DFT results

A neutral O interstitial defect in trigonal ordered W0.5Mo0.5S1.25Te0.75 (space group P3m1) (supercell size: 48 atoms) was studied in hybrid DFT (HSE06) (remark: doubtful: the cells may differ in a second way, such as a distortion that only some of them made, so their differences needn't come from the stated change), where its computed gap between the highest occupied and lowest unoccupied levels equals 0.044 eV.

A neutral Sr vacancy in rhombohedral Sr2Ir3Rh (space group R-3m) (supercell size: 24 atoms) was studied in vdW-DF3-opt1, where its N(E) within ~0.4 eV of EF equals 1.136 states/eV per atom.

monoclinic Ti2HfMoC4(0 1 0) surface (space group C2/m) (6.2 Å thick film) was studied in hybrid DFT (HSE06), where its E_vac − EF equals 3.9 eV.

orthorhombic BaSrGe3(1 0 0) surface (space group Cmcm) (9.7 Å thick film) was studied in optB88-vdW, where its N(E) within ~0.2 eV of EF equals 0.462 states/eV per atom.

monoclinic Be3SeS2 (space group C2/m) was studied in rev-vdW-DF2, where its average volume per atom equals 17 Å^3/atom.

Within hybrid DFT (HSE06), tetragonal Mn3FeNi2 (space group P4/mmm) is found to have a N(E) within ~0.2 eV of EF of 0.186 states/eV per atom, a spin polarization around the Fermi energy of 100 % and a largest local spin magnetic moment μ_spin of 3.937 μB.

Within PBEsol+DMFT, orthorhombic Rb2CoSe2 (space group Ibam) (remark: not the ground state) is found to have a largest persistent d-electron local moment in the paramagnet of 2.856 μB and a largest equal-time local magnetic moment of any d shell of 2.887 μB.

A neutral Fe vacancy (site 4 of 4) in Fe13Si3 (space group Pm-3m) (32-atom cell) was studied in DFT (PBEsol), where its largest local spin magnetic moment μ_spin equals 2.474 μB.

Within hybrid DFT (HSE06), a (110) thin film of HfPd2In (thickness: approx. 10 Å) is found to have a computed energy band gap of 0.0 eV.

In experiments on ZnTiO3 (R-3), the band gap is 3.1 eV. LiNbO3-type zinc metatitanate was studied in RS-DDH, where its computed largest eigenvalue gap in the neighborhood of the Fermi level equals 4.825 eV and its computed gap between the highest occupied and lowest unoccupied levels equals 4.825 eV.

Within DFT (PBEsol), a Ti-on-Sn substitution in monoclinic CaLa2SnN (space group P2/m) (on 1 of 6 sublattice sites) is found to have a N(E) within ~0.4 eV of EF of 0.557 states/eV per atom, a spin polarization around the Fermi energy of -2.72 %, a cell spin magnetic moment of 5.005 μB and a largest local spin magnetic moment μ_spin of 2.416 μB.

tetragonal Hf2Co2Au(1 0 0) surface (space group P4/mbm) (3.5 Å thick film) was studied in hybrid DFT (HSE06), where its computed energy band gap equals 0.0 eV.

rhombohedral AgCuF6(10-10) surface (space group R-3) (4.5 Å thick film) was studied in HISS, where its ionization potential (IP) equals 11.1 eV.

Within DFT (r2SCAN), a Co-on-Zn substitution in tetragonal Mn6ZnGeN2 (space group P4/mmm) (on 1 of 4 sublattice sites) (remark: doubtful) is found to have a substitution energy of -0.2 eV.

A Ni-on-Al substitution in cubic AlN (aluminium nitride) (space group F-43m) (on 1 of 27 sublattice sites) was studied in TM (remark: doubtful: it includes the strain energy of another functional's geometry), where its substitution energy equals 5.0 eV.

In3Ga2As3PSb (space group Cm) was studied in DFT (r2SCAN), where its mean nearest-neighbour (NN) distance of phosphorus for a coordination number of 4 equals 2.492 Å and its mean nearest-neighbour (NN) distance of arsenic for a coordination number of 4 equals 2.584 Å.

Within DFT (r2SCAN), an As-on-Si substitution in cubic TiIrCoSi (space group F-43m) (on 1 of 8 sublattice sites) (remark: not the ground state) is found to have a substitution energy of 2.1 eV.

Within r²SCAN+D3(BJ), rhombohedral Ta8BiS15 (space group R3m) is found to have a cell length a of 6.727 Å and a cell length c of 36.97 Å.

A neutral S-on-Si antisite in BaAg2SiSTe3 (space group P1) (32-atom cell) was studied in DSH, where its computed largest eigenvalue gap in the neighborhood of the Fermi level equals 0.972 eV and its computed gap between the highest occupied and lowest unoccupied levels equals 0.972 eV.

Within r²SCAN+D3(BJ), a Ge-on-As substitution in hexagonal Rb2NaAs (space group P6_3/mmc) (on 1 of 8 sublattice sites) is found to have a cell spin magnetic moment of 1 μB and a largest local spin magnetic moment μ_spin of 0.452 μB.

Within DFT (PBEsol), rhombohedral Hf2C(11-20) surface (space group R-3m) (8.1 Å thick film) is found to have a specific surface energy of 3.0 J/m^2.

Within DFT (PBEsol), neutral antisite Au on the Mg sublattice in hexagonal MgAuIn (space group P-62m) (27-atom host supercell, chemical potentials taken from the elemental phases) is found to have a formation energy E_f of 0.8 eV.

Within DFT (PBEsol), tetragonal Ta4Rh5(1 0 0) surface (space group I4/mmm) (12.6 Å thick film) is found to have a specific surface energy of 3.0 J/m^2.

Within SevenNet-0 (machine-learned potential), As substituting for Ge (next to 5 Ge, 2 Mo and 3 Ti) in TiMo2Ge6 (space group C222) (1 in 24) is found to have a substitution energy of 0.2 eV.

Within DFT (PBEsol), a 2D sheet of monoclinic VPdTe4 (space group Cm) (2 ML) is found to have a N(E) within ~0.2 eV of EF of 0.827 states/eV per atom and a largest local spin magnetic moment μ_spin of 0.000 μB.

Within PBEsol+SOC, Ca3Nb3Ir6AlZn2 (space group F222) is found to have a computed energy band gap of 0.0 eV.

trigonal VPt3Se5Te3 (space group P3m1) was studied in DFT (r2SCAN), where its N(E) within ~0.4 eV of EF equals 0.341 states/eV per atom, its spin polarization around the Fermi energy equals 49.94 % and its largest local spin magnetic moment μ_spin equals 1.914 μB.

Within PET-MAD-S 1.6+D3(BJ) (machine-learned potential), a neutral Y vacancy in orthorhombic SrYCuS3 (space group Cmcm) (36-atom host supercell, chemical potentials taken from the elemental phases) is found to have a formation energy E_f of 8.7 eV.

Within hybrid DFT (HSE06), hexagonal BaCdOS(11-20) surface (space group P6_3mc) (8.3 Å thick film) is found to have an ionization potential (IP) of 5.2 eV.

Within DFT-LDA, a Zr-on-vanadium substitution in 1T-vanadium(IV) selenide (on 1 of 9 sublattice sites) (remark: not the ground state; doubtful) is found to have a N(E) within ~0.4 eV of EF of 0.673 states/eV per atom.

orthorhombic Y2GaAu (space group Amm2) was studied in DFT (PBEsol), where its average volume per atom equals 23 Å^3/atom.

A neutral S vacancy in rhombohedral Zr4P3S (space group R-3m) (32-atom host supercell, chemical potentials taken from the elemental phases) was studied in MACE-MPA-0 (machine-learned potential), where its formation energy E_f equals 2.7 eV.